Simulation summary

[r2SCAN+rVV10] O3 adsorbate on a bare m-ZrO2(001) slab, 0.93 intact molecules per nm² (remark: the surface is metastable, as it has a lower form; at best metastable, as a reacted form is lower in r2SCAN+rVV10; a bond of the surface opens): net Bader charge on the adsorbate = -0.75 e, vacuum level shift on adsorption = 0.23 eV
[DD-RSH-CAM] cubic SrTiO3, interstitial Ar (Ar_i) (remark: the carriers may be the host's own; a lower state may be missing; the guest may have taken a host atom's site; this method missed its lab check): lowest stable charge = 0.00 e
[PBEsol] a-InGaZnO4 with 6.9 surface OH sites per nm², band of the antisymmetric C-H stretch of CH3 bonded to Al (4 modes per cell) at the reacting site before the step O-H* + O-AlMe2* → (O)2AlMe* + CH4 (earlier: AlMe3 monomer binds at O-H and loses Me as CH4), 1.2 nm² supercell (remark: not checked against measurements; one small patch, and a learned potential made the glass): infrared intensity (per cell, field normal to the surface) = 12 km/mol
[PBEsol] uncovered (111) face of iridium, band of the C-H stretch of CH3 bonded to C (the higher in wavenumber of 2 such; one mode per cell) at the reacting site after the step Pt(MeCp)Me3 → Pt(MeCp)Me2* + Me*, 1.0 nm² supercell (remark: other bonds also changed, which the equation doesn't show; the product may have lower forms): mean length of the stretching bonds = 1.103 Å
[rev-vdW-DF2] Al(CH3CH(CH2)CH3)3 on Al-terminated Ni2Al3(10-11) (remark: this method missed its lab check; some starts fell apart, so it may be short-lived): adsorption energy (negative if bound) = -1.48 eV, formation energy (against Al(s), CH4(g) and H2(g)) = 6.32 eV
[r2SCAN + T-matrix] diamond cubic Si [Fd-3m], N on Si's site, neutral, 1 unpaired electron, N relaxed off the site (remark: not checked against measurements; leaves out scattering by the defect's spin or reorientation): lowest resonant phonon-scattering frequency (sharp or broad, from the scattering phase shifts) = 7.0 THz
[BEEF-vdW on rev-vdW-DF2 geometries] clean Re(0001) single-crystal surface, ordered monolayer of the carboxylic acid C19H38O2 (R-COOH → RCOO* + ½ H2, R = octadecyl), molecules packed at 3.81 per nm², 1 to a cell (remark: not checked against measurements): reaction energy per molecule (from the uncoated surface and the gas, negative if favourable) = -2.37 eV, work function of the uncoated surface = 5.24 eV
[HSE06] substitutional N on the O site near the interface of Al2O3 on GaN(0001), 1.8 Å deep in a-Al2O3 on N-face GaN (000-1), interface 2, 3 Al neighbours (remark: one site in one model; a lower electronic state wasn't relaxed; includes a wider rearrangement of the stack; this method missed its lab check): effective correlation energy U (charge +2) = 0.97 eV
[PBEsol ΔSCF on HSE06 geometries] amorphous HfO2 on amorphous Al2O3, Al atom (bonded to 5 O at 1.77 to 1.94 Å; 2.3 Å from the defect's centre; 2.1 Å into the amorphous Al2O3 from the interface) at interstitial H (charge +1; 1.9 Å into the amorphous Al2O3 from the interface) in a stack (remark: atoms' shifts narrowly missed their lab check; one small model of the interface; the frozen core made Al's shifts 12% off in test molecules): core-level Al 2p binding-energy shift (relative to the same atom without the defect) = 0.71 eV, initial-state part of the Al 2p shift (relative to the same atom without the defect) = 0.70 eV, final-state (screening) part of the Al 2p shift (relative to the same atom without the defect) = 0.01 eV
[HSE06] Si on C's site near the interface of nitrided SiO2 on the polar faces of 4H-SiC, 5.8 Å into the 4H-SiC from interface 2, the C face, (000-1), of 4H-SiC against nitrided SiO2, at a site bonded to 4 Si (remark: one site in one model): net spin moment (charge state +1) = 1 μB, length of the Si atom's shortest bond, to Si (charge state +1) = 2.155 Å, intrinsic atomic orbital (IAO) charge of the Si atom (charge state +1) = -0.11 e, largest Hirshfeld spin of one atom, on Si (charge state +1) = 0.23 μB
[r2SCAN+rVV10] (Sc, V)-codoped t-HfO2 (P42/nmc) with dopants on 3.12% and 3.12% of cation sites, respectively, zero stress, one Hf30ScVO64 special quasirandom structure (SQS) (remark: not checked against measurements): calculated band gap (counting any defect levels) = 2.80 eV
[RPBE//rev-vdW-DF2] HCOOH(ads) → HCO(ads) + OH(ads) on Cp-precovered Rh(111) (1.9 (Cp) per nm²), 1.57 nm² surface supercell (remark: an adsorbed state may be short-lived): activation barrier from the adsorbed reactant = 0.78 eV